DFT results

[DFT (r2SCAN)] Al5Nb6Zr in P6/mmm, (11-20) surface plane: specific surface energy = 2.00 J/m2
[DFT (r2SCAN)] MgV2O6 in P-3: net spin moment = 0.00 μB/atom